Computed values

A surface O atom (bonded to H and Hf, and to Ta of the adsorbate; 0.1 Å above the adsorbate-free surface's top heavy atom) beside the adsorbed product of the step O-H* + Ta(NMe2)5 → O-Ta(NMe2)4* + HNMe2 on (-111)-oriented monoclinic HfO2 after surface hydroxylation (2.3 × 10¹⁴ terminal and 2.3 × 10¹⁴ bridging OH groups/cm²) (adsorbate coverage of 0.76 per nm²) was studied in PBEsol ΔSCF on r2SCAN+rVV10 geometries (remark: its lab check passed, but had no case like this; the product may have lower forms), where its O 1s binding energy (referenced to the vacuum level of the adsorbate-free surface, calibrated to one measured line) equals 536.56 eV and its O 1s binding energy shift relative to the substrate peak equals 1.21 eV.
A surface O atom (bonded to Si, and to Ge of the adsorbate; 0.3 Å below the adsorbate-free surface's top heavy atom) beside the adsorbed product of the step O-GeH3* + O3 → O-GeH2(OOOH)* (earlier: Ge2H6 binds at O-H and loses GeH3 as GeH4; GeH3 = germyl) on low-cristobalite SiO2 (101) facet terminated by single silanols at 4.9/nm² (adsorbate coverage of 0.61 per nm²) was studied in r2SCAN ΔSCF on r2SCAN+rVV10 geometries (remark: its lab check passed, but had no case like this; the product may have lower forms), where its O 1s binding energy (referenced to the vacuum level of the adsorbate-free surface, calibrated to one measured line) equals 537.60 eV, its O 1s binding energy shift relative to the substrate peak equals -0.37 eV, its O 1s BE shift from the substrate line (initial-state part only) equals -0.05 eV and its final-state (screening) contribution to the O 1s binding energy shift from the substrate line equals -0.32 eV.
A surface O atom (bonded to H and 2 Zn; donating an H bond to O; 0.2 Å above the adsorbate-free surface's top heavy atom) beside the adsorbed product of the step OH* + HCOOH → O2CH* + H2O on hydroxylated wurtzite ZnO(0001) with a bridging OH density of 5.6 × 10¹⁴ cm⁻² (adsorbate coverage of 0.92 per nm²) was studied in PBEsol ΔSCF on r2SCAN+rVV10 geometries (remark: the slab has an unscreened polarization field; the slab's own field lowers the top's lines by roughly 0.2 eV against the substrate's; the product may have lower forms), where its O 1s binding energy (referenced to the vacuum level of the adsorbate-free surface, calibrated to one measured line) equals 534.01 eV and its O 1s binding energy shift relative to the substrate peak equals 0.48 eV.
A surface O atom (bonded to 2 H and Al; donating an H bond to Cl, donating an H bond to O; level with the adsorbate-free surface's top heavy atom) beside intact adsorbed AlCl3 on (0001) face of AlN with three quarters of its outermost aluminum atoms bound to OH and the remainder to H2O (adsorbate coverage of 1.00 per nm²) was studied in r2SCAN ΔSCF on r2SCAN+rVV10 geometries (remark: its lab check passed, but had no case like this; the slab has an unscreened polarization field; the surface is metastable, as it has a lower form; the slab's own field lowers the top's lines by roughly 0.55 eV against the substrate's; a bond of the surface opens), where its O 1s binding energy (referenced to the vacuum level of the adsorbate-free surface, calibrated to one measured line) equals 537.80 eV.
Within HSE06 ΔSCF on r2SCAN+rVV10 geometries, an O atom (bonded to H and C, and to Ga of the surface; donating an H bond to O) of intact adsorbed iPrOH on bare β-Ga2O3(010) (coverage 0.73 per nm²) (remark: its lab check passed, but had no case like this; the surface is metastable, as it has a lower form) is found to have an O 1s binding energy (referenced to the vacuum level of the adsorbate-free surface, calibrated to one measured line) of 538.63 eV and an O 1s binding energy shift relative to the substrate peak of 2.34 eV.
An O atom (in C6H17HfN2O; bonded to H and Hf, and to La of the surface; accepting an H bond from O) of the adsorbed product of the step O-Hf(NEtMe)3* + H2O → O-Hf(NEtMe)2(OH)* + HNEtMe (earlier: Hf(NEtMe)4 binds at O-H and loses NEtMe as HNEtMe) on hydroxylated hexagonal La2O3(0001), with 10.0 OH per nm² (coverage 0.83 per nm²) was studied in HSE06 ΔSCF on r2SCAN+rVV10 geometries (remark: its lab check passed, but had no case like this; one of several forms of this termination; the surface is metastable, as it has a lower form; the product may have lower forms; a little less sure, as it converged slowly), where its O 1s binding energy (referenced to the vacuum level of the adsorbate-free surface, calibrated to one measured line) equals 534.85 eV.
Within r2SCAN ΔSCF on r2SCAN+rVV10 geometries, an O atom (in C2H5O; bonded to C, and to Si of the surface) of reacted EtOH (split into C2H5O (on Si) and H (on C)) on 4H-SiC slab with a bare (11-20) face (adsorbate coverage of 0.93 per nm²) (remark: other products may be lower) is found to have an O 1s binding energy (referenced to the vacuum level of the adsorbate-free surface, calibrated to one measured line) of 536.50 eV.
An O atom (in C8H19N2OW; bonded to H and W; accepting an H bond from O) of the adsorbed product of the step O-W(NtBu)2(NMe2)* + H2O → O-W(NtBu)2(OH)* + HNMe2 (earlier: W(NtBu)2(NMe2)2 binds at O-H and loses NMe2 as HNMe2) on a-InGaZnO4 (6.9 OH/nm²) (adsorbate coverage of 0.86 per nm²) was studied in r2SCAN ΔSCF on r2SCAN+rVV10 geometries (remark: its lab check passed, but had no case like this; one small patch, and a learned potential made the glass; the surface is metastable, as it has a lower form; the product may have lower forms), where its O 1s binding energy (referenced to the vacuum level of the adsorbate-free surface, calibrated to one measured line) equals 536.57 eV, its O 1s binding energy shift relative to the substrate peak equals 2.02 eV, its O 1s BE shift from the substrate line (initial-state part only) equals 0.97 eV and its final-state (screening) contribution to the O 1s binding energy shift from the substrate line equals 1.05 eV.